Calculated properties

Calculations on tungsten trioxide [Cc, No. 9] with HSE06 hybrid DFT yield a total magnetic moment per atom of 0.00 μB per atom.
Calculations on the thorium carbide Th3C5 [C2, No. 5] with r²SCAN+rVV10 yield a total magnetic moment per atom of 0.00 μB per atom.
With r²SCAN+rVV10, we obtain for Na2PdP2S6 [C2/m, No. 12] a total magnetic moment per atom of 0.00 μB per atom.
Calculations on sodium cyanate [R3m, No. 160] with r2SCAN meta-GGA yield a total magnetic moment per atom of 0.00 μB per atom.
With r2SCAN meta-GGA, we obtain for SrLaCu2O6 [Fm-3m] a total magnetic moment per atom of 0.00 μB per atom.
Calculations on PbMoO4 [P4/nbm] with r²SCAN+rVV10 yield a total magnetic moment per atom of 0.00 μB per atom.
With r2SCAN meta-GGA, we obtain for intermetallic Pd2Cu3Zn4In [Cmmm, No. 65] a total magnetic moment per atom of 0.00 μB per atom.
Calculations on lithium aluminum telluride [Ibam, No. 72] with r²SCAN+rVV10 yield a total magnetic moment per atom of 0.00 μB per atom.